{"formula": "monoclinic SnCo4Fe", "sg": "C2/m, No. 12", "xc": "DFT (r2SCAN)", "net spin moment [Bohr magnetons per atom]": 1.47}
{"formula": "rhombohedral MoTaHfS6", "sg": "R3, No. 146", "xc": "DFT (r2SCAN)", "net spin moment [Bohr magnetons per atom]": 0.33}
{"formula": "tetragonal Fe2CrCSn", "sg": "P4/mmm, No. 123", "xc": "LAK", "net spin moment [Bohr magnetons per atom]": 1.42}
{"formula": "hexagonal Ir3PuB2", "sg": "P6/mmm, No. 191", "case": "+1.6% (0001) biaxial strain", "xc": "MGGAC", "net spin moment [Bohr magnetons per atom]": 0.88}
{"formula": "triclinic C8H12Cl4N4O2V2", "sg": "P-1, No. 2", "case": "at 2 gigapascals", "xc": "LDA+U", "net spin moment [Bohr magnetons per atom]": 0.06}
{"formula": "cubic PtV", "sg": "Pm-3m, No. 221", "xc": "DFT (r2SCAN)", "net spin moment [Bohr magnetons per atom]": 1.39}
{"formula": "Ni3Sn-type SnMn3", "case": "at 2 gigapascals", "xc": "hybrid DFT (HSE06)", "net spin moment [Bohr magnetons per atom]": 3.15}
{"formula": "tetragonal manganese aluminum", "sg": "P4/mmm, No. 123", "xc": "MS-PBEl", "net spin moment [Bohr magnetons per atom]": 1.27}
{"formula": "tetragonal Ga2CuIr2FeTi2", "sg": "P-4m2, No. 115", "case": "-0.5% (001) biaxial strain", "xc": "DFT (r2SCAN)", "net spin moment [Bohr magnetons per atom]": 0.18}
{"formula": "MoTlOF2", "sg": "P4/mmm", "case": "P4/mmm order", "xc": "DFT (r2SCAN)", "net spin moment [Bohr magnetons per atom]": 0.21}
{"formula": "cubic plutonium monoselenide", "sg": "Pm-3m, No. 221", "xc": "WC", "net spin moment [Bohr magnetons per atom]": 2.96}
{"formula": "tetragonal Au3Cr", "sg": "I4/mmm, No. 139", "xc": "mBEEF", "net spin moment [Bohr magnetons per atom]": 1.07}
{"formula": "rhombohedral Mn2Cl2BrI", "sg": "R3m, No. 160", "case": "+0.5% [0001] uniaxial strain", "xc": "r2SCAN+rVV10", "net spin moment [Bohr magnetons per atom]": 1.67}
{"formula": "IrCoAl2", "sg": "P4/mmm", "case": "+3% biaxial strain in the (001) plane, other dimensions held", "xc": "DFT (r2SCAN)", "net spin moment [Bohr magnetons per atom]": 0.11}
{"formula": "BaSrScFeO6", "sg": "F-43m", "case": "on the lattice of BaSrScTiO6", "xc": "DFT (r2SCAN)", "net spin moment [Bohr magnetons per atom]": 0.30}
{"formula": "triclinic PdNiCo2Fe", "sg": "P-1, No. 2", "case": "P-1 ordered phase, 80% dissimilar pairs", "xc": "DFT-PBEsol", "net spin moment [Bohr magnetons per atom]": 1.38}
{"formula": "tetragonal Al3Cu7Ru2", "sg": "I-4m2, No. 119", "case": "+1% (001) biaxial strain", "xc": "BEEF-vdW", "net spin moment [Bohr magnetons per atom]": 0.05}
{"formula": "CrCo2Ge", "sg": "Fm-3m", "xc": "r2SCAN-L", "net spin moment [Bohr magnetons per atom]": 1.00}
{"formula": "orthorhombic Ni2Co3IrRu2", "sg": "Pmmm, No. 47", "case": "-0.75% (001) biaxial strain", "xc": "DFT-PBEsol", "net spin moment [Bohr magnetons per atom]": 0.68}
{"formula": "FePSe4", "sg": "C2/m", "xc": "PBEsol+SOC", "net spin moment [Bohr magnetons per atom]": 0.16}
{"formula": "triclinic NiCO5", "sg": "P1, No. 1", "case": "AFM ↑↓↑↓", "xc": "PBE0", "net spin moment [Bohr magnetons per atom]": 0.00}
{"formula": "trigonal FeBaS2O8", "sg": "P-3m1, No. 164", "case": "+0.75% [0001] uniaxial strain", "xc": "hybrid DFT (HSE06)", "net spin moment [Bohr magnetons per atom]": 0.33}
{"formula": "cubic Au7Ru", "sg": "Fm-3m, No. 225", "case": "at the lattice parameters of RuIr7", "xc": "hybrid DFT (HSE06)", "net spin moment [Bohr magnetons per atom]": 0.00}
{"formula": "tetragonal Au5Ni4", "sg": "I4/mmm, No. 139", "xc": "mBEEF", "net spin moment [Bohr magnetons per atom]": 0.35}
{"formula": "orthorhombic Pt5Pd3Fe", "sg": "Imm2, No. 44", "case": "ferromagnetic configuration", "xc": "optB86b-vdW", "net spin moment [Bohr magnetons per atom]": 0.56}
{"formula": "monoclinic VHfSe3Te", "sg": "Pm, No. 6", "case": "at the lattice parameters of HfTaSe3Te", "xc": "HSE03", "net spin moment [Bohr magnetons per atom]": 0.25}
{"formula": "rhombohedral Ga3ZnFe4", "sg": "R-3m, No. 166", "xc": "HISS", "remark": "doubtful: the run may have ended in a false, metastable or unconverged electronic or spin state", "net spin moment [Bohr magnetons per atom]": 1.27}
{"formula": "monoclinic Ni7Pt3Fe2", "sg": "C2/m, No. 12", "xc": "r2SCAN+rVV10", "net spin moment [Bohr magnetons per atom]": 1.09}
{"formula": "MnBO3", "sg": "R-3c", "xc": "TM", "net spin moment [Bohr magnetons per atom]": 0.80}
{"formula": "tetragonal Fe2CaSi2", "sg": "I4/mmm, No. 139", "case": "at 2 gigapascals", "xc": "DFT (r2SCAN)", "net spin moment [Bohr magnetons per atom]": 0.80}
{"formula": "Sr2Cr3O5", "sg": "Cmmm", "xc": "DFT (LDA)", "net spin moment [Bohr magnetons per atom]": 1.04}
{"formula": "tetragonal Pb2Cu2Ce", "sg": "I4/mmm, No. 139", "xc": "DFT-PBEsol", "net spin moment [Bohr magnetons per atom]": 0.19}